Simulation summary

* AgAuPdSn (space group P3m1), (11-20) facet, 7.7 Å slab: HSE calculated Eg 0.00 eV
* Ti4Mn2Rh4Au2AlGa3 (space group Fmm2): r²SCAN DOS within ~0.4 eV of EF 0.391 states/eV per atom, alloy formation enthalpy from the P-4m2 parent compounds Ti2MnRh2AuGa2 and Ti2MnRh2AuAl2 -0.498 meV atom⁻¹
* Fe3Pt2Ni7 (space group P4/mmm), manganese dopant on a nickel site (Mn_{Ni}) (next to 4 Fe and 8 Ni), 1 of 28 replaced: r2SCAN+rVV10 (remark: doubtful: it includes the strain energy of another functional's geometry) substitution energy -0.11 eV
* AgNiTe2 (space group R-3m), neutral tellurium vacancy (V_{Te}), 28-atom cell, μi = μi(pure element): r2SCAN+rVV10 (remark: doubtful: it includes the strain energy of another functional's geometry) E_f 1.33 eV